First-principles data

r2SCAN+SOC run on Ca3V2O8 (space group R-3m, no. 166), valence-band holes finished: Seebeck coefficient at 900 K (doping 1e+18 per cm³) = 839 μV/K, Seebeck coefficient at 900 K (doping 1e+19 per cm³) = 641 μV/K, Seebeck coefficient at 900 K (doping 1e+20 per cm³) = 443 μV/K, Seebeck coefficient at 900 K (doping 1e+21 per cm³) = 249 μV/K
r2SCAN+SOC run on Rb2TeSe4 (space group C2/m, no. 12), valence-band holes (remark: The undoped crystal's own electrons and holes change the coefficient by 10 μV/K or more up to 10¹⁸ per cm³ at 900 K, and the second set's often at heavier doping and lower temperature too. Those values hang on the gap, and on giving electrons and holes the same relaxation time. r2SCAN usually makes a gap too narrow. HSE06 gives these bands a gap of 1.62 eV) finished: Seebeck coefficient at 900 K (doping 1e+18 per cm³) = 552 μV/K, Seebeck coefficient at 900 K (doping 1e+19 per cm³) = 546 μV/K, Seebeck coefficient at 900 K (doping 1e+20 per cm³) = 351 μV/K, Seebeck coefficient at 900 K (doping 1e+21 per cm³) = 159 μV/K
HSE06+SOC run on Cd3BeTe4 (space group I-42m, no. 121), n-type conduction finished: Seebeck coefficient at 900 K (doping 1e+18 per cm³) = -386 μV/K, Seebeck coefficient at 900 K (doping 1e+19 per cm³) = -201 μV/K, Seebeck coefficient at 900 K (doping 1e+20 per cm³) = -96 μV/K
HSE06+SOC run on AsTeSe2 (space group P1), holes finished: Seebeck coefficient at 900 K (doping 1e+18 per cm³) = 653 μV/K, Seebeck coefficient at 900 K (doping 1e+19 per cm³) = 458 μV/K, Seebeck coefficient at 900 K (doping 1e+20 per cm³) = 264 μV/K, Seebeck coefficient at 900 K (doping 1e+21 per cm³) = 95 μV/K
HSE06+SOC run on ordered In0.125Ga0.875N (space group Cm, no. 8), n-type conduction finished: Seebeck coefficient at 900 K (doping 1e+18 per cm³) = -425 μV/K, Seebeck coefficient at 900 K (doping 1e+19 per cm³) = -233 μV/K, Seebeck coefficient at 900 K (doping 1e+20 per cm³) = -84 μV/K
HSE06+SOC run on Na2CN2 (space group C2/m, no. 12), valence-band holes finished: Seebeck coefficient at 900 K (doping 1e+18 per cm³) = 893 μV/K, Seebeck coefficient at 900 K (doping 1e+19 per cm³) = 695 μV/K, Seebeck coefficient at 900 K (doping 1e+20 per cm³) = 497 μV/K, Seebeck coefficient at 900 K (doping 1e+21 per cm³) = 300 μV/K
HSE06+SOC run on Ba2YInO5 (space group Cmc21, no. 36), valence-band holes (remark: The holes are so heavy that they may hop rather than move in bands, which the calculation assumes) finished: Seebeck coefficient at 900 K (doping 1e+18 per cm³) = 870 μV/K, Seebeck coefficient at 900 K (doping 1e+19 per cm³) = 672 μV/K, Seebeck coefficient at 900 K (doping 1e+20 per cm³) = 474 μV/K, Seebeck coefficient at 900 K (doping 1e+21 per cm³) = 279 μV/K
r2SCAN+SOC run on KC3O4N3 (space group C2/m, no. 12), valence-band holes (remark: The undoped crystal's own electrons and holes change the coefficient by 10 μV/K or more up to 10¹⁸ per cm³ at 900 K, and the second set's often at heavier doping and lower temperature too. Those values hang on the gap, and on giving electrons and holes the same relaxation time. r2SCAN usually makes a gap too narrow. HSE06 gives these bands a gap of 1.61 eV) finished: Seebeck coefficient at 900 K (doping 1e+18 per cm³) = 587 μV/K, Seebeck coefficient at 900 K (doping 1e+19 per cm³) = 472 μV/K, Seebeck coefficient at 900 K (doping 1e+20 per cm³) = 278 μV/K, Seebeck coefficient at 900 K (doping 1e+21 per cm³) = 102 μV/K
r2SCAN+SOC run on ZnC4N6 (space group Pnma, no. 62), valence-band holes (remark: The holes are so heavy that they may hop rather than move in bands, which the calculation assumes) finished: Seebeck coefficient at 900 K (doping 1e+18 per cm³) = 867 μV/K, Seebeck coefficient at 900 K (doping 1e+19 per cm³) = 669 μV/K, Seebeck coefficient at 900 K (doping 1e+20 per cm³) = 470 μV/K, Seebeck coefficient at 900 K (doping 1e+21 per cm³) = 271 μV/K
HSE06+SOC run on KNa2BN2 (space group I4/mmm, no. 139), n-type conduction finished: Seebeck coefficient at 900 K (doping 1e+18 per cm³) = -533 μV/K, Seebeck coefficient at 900 K (doping 1e+19 per cm³) = -336 μV/K, Seebeck coefficient at 900 K (doping 1e+20 per cm³) = -154 μV/K
HSE06+SOC run on Y2Hf2O5S2 (space group I4/mmm, no. 139), valence-band holes finished: Seebeck coefficient at 900 K (doping 1e+18 per cm³) = 657 μV/K, Seebeck coefficient at 900 K (doping 1e+19 per cm³) = 459 μV/K, Seebeck coefficient at 900 K (doping 1e+20 per cm³) = 264 μV/K, Seebeck coefficient at 900 K (doping 1e+21 per cm³) = 93 μV/K
r2SCAN+SOC run on LaGaTeO6 (space group P-31c, no. 163), n-type conduction finished: Seebeck coefficient at 900 K (doping 1e+18 per cm³) = -577 μV/K, Seebeck coefficient at 900 K (doping 1e+19 per cm³) = -380 μV/K, Seebeck coefficient at 900 K (doping 1e+20 per cm³) = -194 μV/K, Seebeck coefficient at 900 K (doping 1e+21 per cm³) = -62 μV/K
r2SCAN+SOC run on AgAlSeS (space group Cc, no. 9), n-type conduction finished: Seebeck coefficient at 900 K (doping 1e+18 per cm³) = -436 μV/K, Seebeck coefficient at 900 K (doping 1e+19 per cm³) = -244 μV/K, Seebeck coefficient at 900 K (doping 1e+20 per cm³) = -91 μV/K
HSE06+SOC run on BaAu2GeSe2S2 (space group C2, no. 5), valence-band holes finished: Seebeck coefficient at 900 K (doping 1e+18 per cm³) = 554 μV/K, Seebeck coefficient at 900 K (doping 1e+19 per cm³) = 357 μV/K, Seebeck coefficient at 900 K (doping 1e+20 per cm³) = 172 μV/K
r2SCAN+SOC run on Sr(AsF6)F (space group P-1, no. 2), valence-band holes finished: Seebeck coefficient at 900 K (doping 1e+18 per cm³) = 791 μV/K, Seebeck coefficient at 900 K (doping 1e+19 per cm³) = 593 μV/K, Seebeck coefficient at 900 K (doping 1e+20 per cm³) = 395 μV/K, Seebeck coefficient at 900 K (doping 1e+21 per cm³) = 198 μV/K
HSE06+SOC run on La2OS2 (space group P21/c, no. 14), valence-band holes finished: Seebeck coefficient at 900 K (doping 1e+18 per cm³) = 700 μV/K, Seebeck coefficient at 900 K (doping 1e+19 per cm³) = 502 μV/K, Seebeck coefficient at 900 K (doping 1e+20 per cm³) = 305 μV/K, Seebeck coefficient at 900 K (doping 1e+21 per cm³) = 121 μV/K
HSE06+SOC run on Ba2WS5 (space group I4mm), holes finished: Seebeck coefficient at 900 K (doping 1e+18 per cm³) = 655 μV/K, Seebeck coefficient at 900 K (doping 1e+19 per cm³) = 467 μV/K, Seebeck coefficient at 900 K (doping 1e+20 per cm³) = 277 μV/K, Seebeck coefficient at 900 K (doping 1e+21 per cm³) = 130 μV/K
HSE06+SOC run on Y6NiBr10 (space group P-1, no. 2), valence-band holes finished: Seebeck coefficient at 900 K (doping 1e+18 per cm³) = -170 μV/K, Seebeck coefficient at 900 K (doping 1e+19 per cm³) = 423 μV/K, Seebeck coefficient at 900 K (doping 1e+20 per cm³) = 317 μV/K, Seebeck coefficient at 900 K (doping 1e+21 per cm³) = 127 μV/K
HSE06+SOC run on SrAgSF (space group P4/nmm, no. 129), valence-band holes finished: Seebeck coefficient at 900 K (doping 1e+18 per cm³) = 742 μV/K, Seebeck coefficient at 900 K (doping 1e+19 per cm³) = 543 μV/K, Seebeck coefficient at 900 K (doping 1e+20 per cm³) = 345 μV/K, Seebeck coefficient at 900 K (doping 1e+21 per cm³) = 149 μV/K
r2SCAN+SOC run on Ag2CdSiTe2Se2 (space group Fmm2, no. 42), valence-band holes (remark: The undoped crystal's own electrons and holes change the coefficient by 10 μV/K or more up to 10¹⁸ per cm³ at 600 K and up to 10¹⁹ at 900 K, and the second set's often at heavier doping and lower temperature too. Those values, of which some even have their sign reversed, hang on the gap, and on giving electrons and holes the same relaxation time. r2SCAN usually makes a gap too narrow. HSE06 gives these bands a gap of 0.91 eV) finished: Seebeck coefficient at 900 K (doping 1e+18 per cm³) = -100 μV/K, Seebeck coefficient at 900 K (doping 1e+19 per cm³) = 332 μV/K, Seebeck coefficient at 900 K (doping 1e+20 per cm³) = 300 μV/K, Seebeck coefficient at 900 K (doping 1e+21 per cm³) = 118 μV/K
r2SCAN+SOC run on Ruddlesden-Popper Sr2TiO4, n-type conduction finished: Seebeck coefficient at 900 K (doping 1e+18 per cm³) = -640 μV/K, Seebeck coefficient at 900 K (doping 1e+19 per cm³) = -441 μV/K, Seebeck coefficient at 900 K (doping 1e+20 per cm³) = -243 μV/K, Seebeck coefficient at 900 K (doping 1e+21 per cm³) = -64 μV/K
r2SCAN+SOC run on SiTe (space group Cm), electrons (remark: The undoped crystal's own electrons and holes change the coefficient by 10 μV/K or more up to 10¹⁸ per cm³ at 600 K and up to 10¹⁹ at 900 K, and the second set's often at heavier doping and lower temperature too. Those values hang on the gap, and on giving electrons and holes the same relaxation time. r2SCAN usually makes a gap too narrow. HSE06 gives these bands a gap of 0.92 eV) finished: Seebeck coefficient at 900 K (doping 1e+18 per cm³) = -139 μV/K, Seebeck coefficient at 900 K (doping 1e+19 per cm³) = -370 μV/K, Seebeck coefficient at 900 K (doping 1e+20 per cm³) = -286 μV/K, Seebeck coefficient at 900 K (doping 1e+21 per cm³) = -121 μV/K
HSE06+SOC run on Y4Al4O11 (space group P1, no. 1), n-type conduction finished: Seebeck coefficient at 900 K (doping 1e+18 per cm³) = -744 μV/K, Seebeck coefficient at 900 K (doping 1e+19 per cm³) = -546 μV/K, Seebeck coefficient at 900 K (doping 1e+20 per cm³) = -348 μV/K, Seebeck coefficient at 900 K (doping 1e+21 per cm³) = -157 μV/K
r2SCAN+SOC run on Ag3SbS4 (space group I-42m), holes (remark: The undoped crystal's own electrons and holes change the coefficient by 10 μV/K or more up to 10¹⁹ per cm³ at 600 K and up to 10¹⁹ at 900 K, and the second set's often at heavier doping and lower temperature too. Those values, of which some even have their sign reversed, hang on the gap, and on giving electrons and holes the same relaxation time. r2SCAN usually makes a gap too narrow. HSE06 gives these bands a gap of 1.16 eV) finished: Seebeck coefficient at 900 K (doping 1e+18 per cm³) = -143 μV/K, Seebeck coefficient at 900 K (doping 1e+19 per cm³) = 178 μV/K, Seebeck coefficient at 900 K (doping 1e+20 per cm³) = 386 μV/K, Seebeck coefficient at 900 K (doping 1e+21 per cm³) = 202 μV/K
HSE06+SOC run on SrCaMgSbP (space group Cmc21, no. 36), n-type conduction finished: Seebeck coefficient at 900 K (doping 1e+18 per cm³) = -557 μV/K, Seebeck coefficient at 900 K (doping 1e+19 per cm³) = -361 μV/K, Seebeck coefficient at 900 K (doping 1e+20 per cm³) = -184 μV/K, Seebeck coefficient at 900 K (doping 1e+21 per cm³) = -77 μV/K
r2SCAN+SOC run on CaLa2Ta2N6 (space group I4/mmm, no. 139), valence-band holes (remark: The undoped crystal's own electrons and holes change the coefficient by 10 μV/K or more up to 10¹⁸ per cm³ at 300 K, up to 10¹⁹ at 600 K and up to 10²⁰ at 900 K, and the second set's often at heavier doping and lower temperature too. Those values, of which some even have their sign reversed, hang on the gap, and on giving electrons and holes the same relaxation time. r2SCAN usually makes a gap too narrow. HSE06 gives these bands a gap of 0.78 eV) finished: Seebeck coefficient at 900 K (doping 1e+18 per cm³) = -138 μV/K, Seebeck coefficient at 900 K (doping 1e+19 per cm³) = -79 μV/K, Seebeck coefficient at 900 K (doping 1e+20 per cm³) = 194 μV/K, Seebeck coefficient at 900 K (doping 1e+21 per cm³) = 92 μV/K
HSE06+SOC run on Sn2P2S6 (space group Pc), electrons finished: Seebeck coefficient at 900 K (doping 1e+18 per cm³) = -656 μV/K, Seebeck coefficient at 900 K (doping 1e+19 per cm³) = -458 μV/K, Seebeck coefficient at 900 K (doping 1e+20 per cm³) = -262 μV/K, Seebeck coefficient at 900 K (doping 1e+21 per cm³) = -91 μV/K
r2SCAN+SOC run on SrLaGa3O7 (space group Cmm2, no. 35), valence-band holes finished: Seebeck coefficient at 900 K (doping 1e+18 per cm³) = 798 μV/K, Seebeck coefficient at 900 K (doping 1e+19 per cm³) = 600 μV/K, Seebeck coefficient at 900 K (doping 1e+20 per cm³) = 402 μV/K, Seebeck coefficient at 900 K (doping 1e+21 per cm³) = 209 μV/K
HSE06+SOC run on Bi2WO4(TeO3)2 (space group C2/c, no. 15), n-type conduction finished: Seebeck coefficient at 900 K (doping 1e+18 per cm³) = -694 μV/K, Seebeck coefficient at 900 K (doping 1e+19 per cm³) = -496 μV/K, Seebeck coefficient at 900 K (doping 1e+20 per cm³) = -298 μV/K, Seebeck coefficient at 900 K (doping 1e+21 per cm³) = -105 μV/K
HSE06+SOC run on Ba2SrHf2O7 (space group I4/mmm, no. 139), n-type conduction finished: Seebeck coefficient at 900 K (doping 1e+18 per cm³) = -709 μV/K, Seebeck coefficient at 900 K (doping 1e+19 per cm³) = -511 μV/K, Seebeck coefficient at 900 K (doping 1e+20 per cm³) = -313 μV/K, Seebeck coefficient at 900 K (doping 1e+21 per cm³) = -118 μV/K
r2SCAN+SOC run on SnTe (space group R3m, no. 160), n-type conduction (remark: The undoped crystal's own electrons and holes change the coefficient by 10 μV/K or more up to 10¹⁸ per cm³ at 300 K, up to 10¹⁹ at 600 K and up to 10²⁰ at 900 K, and the second set's often at heavier doping and lower temperature too. Those values, of which some even have their sign reversed, hang on the gap, and on giving electrons and holes the same relaxation time. r2SCAN usually makes a gap too narrow. HSE06 gives these bands a gap of 0.23 eV) finished: Seebeck coefficient at 900 K (doping 1e+19 per cm³) = -21 μV/K, Seebeck coefficient at 900 K (doping 1e+20 per cm³) = -237 μV/K, Seebeck coefficient at 900 K (doping 1e+21 per cm³) = -163 μV/K
HSE06+SOC run on M-LiTa3O8, valence-band holes finished: Seebeck coefficient at 900 K (doping 1e+18 per cm³) = 790 μV/K, Seebeck coefficient at 900 K (doping 1e+19 per cm³) = 592 μV/K, Seebeck coefficient at 900 K (doping 1e+20 per cm³) = 394 μV/K, Seebeck coefficient at 900 K (doping 1e+21 per cm³) = 205 μV/K